| compound | case | functional | remark | result |
|---|---|---|---|---|
| a-SiO2 with an OH site density of 4.1 sites/nm² | reaction O-H* + HfCp(NMe2)3 → O-Hf(C5H5)(NMe2)2* + HNMe2 (HfCp(NMe2)3 = (cyclopentadienyl)tris(dimethylamido)hafnium) at a full inhibitor layer of butylphosphonic acid (bound by BuPO3H2 + OH* → PC4H10O3* + H2O; 3.4 per nm²), 1.45 nm² slab cell, gas phase at 10 Pa | transition-state theory on r2SCAN+rVV10 | not checked against measurements; from a constrained structure, not a true saddle; one patch of a glass that a learned potential made; the slab has a lower form; the true top may be higher; with estimated vibrations | log10 of the prefactor of the reaction from the adsorbed state in s⁻¹ (250 °C) 10.2; log10 of the rate constant of the reaction from the adsorbed state in s⁻¹ (250 °C) -12.5 |
| pristine monoclinic HfO2(-111) | C atom (bonded to O and 2 C, and to O of the surface) of intact adsorbed acetylacetone (enol), surface coverage 0.76 nm⁻² | PBEsol ΔSCF on r2SCAN+rVV10 geometries | not checked against measurements; at best metastable, as a reacted form is lower | core-level C 1s binding-energy shift (relative to C bonded to O and 2 C in gaseous Hacac, 1.25, 1.43 and 1.50 Å from its heavy neighbours) 0.60 eV |
| w-AlN | carbon replacing nitrogen (C_N), charge +1, spin 1, about C1 symmetry, nucleus: N with 4 Al at 1.87 to 1.90 Å, 3.05 Å from the atom with the most spin | r2SCAN on HSE06 geometries | - | quadrupole coupling eQVzz/h of ¹⁴N 0.37 MHz; net spin on the atom (in its Voronoi cell) 0.063 electrons |
| amorphous Ga-Zn-O with Ga:Zn = 2:1 | O atom (bonded to 2 Ga and 1 Zn at 1.84 to 2.03 Å), defect-free, melt-quenched sample 1 | HSE06 on r2SCAN geometries | such values missed their lab check; a learned potential made the glass | quadrupole coupling C_Q of ¹⁷O 5.61 MHz |
| gaseous InMe(nPr) | name: methyl(propyl)indium | ωB97X-D3(BJ) | - | shortest In-C distance (center to ligand) 2.185 Å; longest In-C distance (center to ligand) 2.197 Å; C-In-C angle 117 degrees |
| F-terminated Si(100)-(2×1) (one F per dimer atom) | etch step (*Si)2(*SiF)Si• + NF3(g) → (*Si)2(*SiF)SiF + NF2(g) (the dangling bond taking F from NF3), cell area 1.18 nm² | transition-state theory on HSE06-D3(BJ)//r2SCAN+rVV10 with a CCSD(T) cluster correction | this method missed its lab check on barriers; semilocal DFT tends to lower or remove radicals' barriers | log10 of the rate of crossing the barrier in s⁻¹ (from the gas at 1 Torr, per free site, 25 °C) -3.1; log10 of the rate of crossing the barrier in s⁻¹ (from the gas at 1 Torr, per free site, 250 °C) -0.5; log10 of the rate of crossing the barrier in s⁻¹ (from the gas at 1 Torr, per free site, 600 °C) 1.1; log10 of the rate constant of crossing the barrier in s⁻¹ (from the adsorbed state, 25 °C) 5.8 |
| cyclo[C(CHCH3)CHCHCHCHCH](ads) + O(ads) → cyclo[C(CHCH2)CHCHCHCHCH](ads) + OH(ads) on Ru(0001) | - | rev-vdW-DF2 | this method missed its lab check | activation barrier from the separately adsorbed reactants 1.54 eV |
| the gas-phase ligand exchange Cu(acac)2 + AlH(CH3)2 → CuH(acac) + Al(acac)(CH3)2 | acac: acetylacetonate | PW6B95-D3(BJ)//ωB97X-D3(BJ) | not checked against measurements | reaction enthalpy at 298 K -109.0 kJ/mol |
| gas-phase electron-impact dissociative ionization MoHF + e⁻ → F⁺ + MoH + 2e⁻ | - | CCSD(T)//ωB97X-D3(BJ) | not checked against measurements | thermochemical threshold energy at 0 K 22.33 eV |
| the gas-phase dissociative ionization e⁻ + WCl5(NH2) → WCl5⁺ + NH2 + 2 e⁻ | - | ωB97M-V//ωB97X-D3(BJ) | not checked against measurements | thermochemical threshold energy at 0 K 10.92 eV |
| NiSi2 | (113) surface, fluorite structure, unreconstructed, terrace ending in a whole Si-Ni-Si layer, vicinal to (111), lowest-energy edge termination in PBEsol at midway chemical potentials, whose least coordinated atom is Si with 5 neighbours, stoichiometric | r2SCAN+rVV10 on rescaled PBEsol geometries | not checked against measurements | surface energy 1.61 J/m² |
| bixbyite In2O3 | hydrogen-aluminum pair (H_i–Al_In), charge +1, on the In site with 6 O at 2.18 Å, atom: O with 1 H at 0.98 Å, 1 Al at 2.05 Å, 3 In at 2.29 to 2.62 Å and 1 O at 2.59 Å, 1.0 Å from the defect | r2SCAN ΔSCF | such values missed their lab check | core-level O 1s binding-energy shift (relative to the perfect crystal) 2.20 eV; initial-state part of the O 1s shift (relative to the perfect crystal) 1.38 eV; final-state (screening) part of the O 1s shift (relative to the perfect crystal) 0.82 eV |
| bare α-Al2O3(0001) | surface O atom (bonded to Al, and to Si of the adsorbate; 2.1 Å above the adsorbate-free surface's top heavy atom) beside reacted SiI4 (split into I3Si (on Al and O) and I (on Al)), coverage 0.73 per nm² | r2SCAN+rVV10 | other products may be lower | bond length O-Al 1.79 Å; bond length O-Si (to the adsorbate) 1.56 Å |
| monoclinic (P21/c) ZrO2 with Y on 6.25% of the cation sites and compensating vacancies on 1.56% of the O sites | clamped to the polar phase's (001) plane at 0% biaxial strain, in its own lowest orientation, one quasi-random Zr30Y2O63 cell | r2SCAN+rVV10 | not checked against measurements | mean static permittivity (at fixed strain) 19.3; static permittivity normal to the film (at fixed strain, with its long axis along the film's normal and its twofold axis in the film's plane) 16.4; mean optical permittivity 4.81; lowest principal static permittivity (at fixed strain) 16.2; middle principal static permittivity (at fixed strain) 20.5; highest principal static permittivity (at fixed strain) 21.2 |
| gas-phase reaction MoOBr4 → MoOBr3 + Br | - | ωB97M(2)//PBE0-D3(BJ) | - | bond dissociation enthalpy at 298 K 137.2 kJ/mol |
| a-InGaZnO4 (cooling rate 3 K/ps) | Zn atom (bonded to 4 O; 2.63 Å from the defect) at interstitial H (charge -1; as H on metal; nearest metals Ga at 1.6 Å, In at 2.1 Å, Zn at 2.6 Å, Zn at 3.2 Å and Zn at 3.3 Å) | r2SCAN | such values missed their lab check; a learned potential made the glass; usually not the lowest form at this charge; includes a lasting rearrangement of the glass | quadrupole coupling C_Q of ⁶⁷Zn -22.7 MHz; field-gradient asymmetry η 0.12 |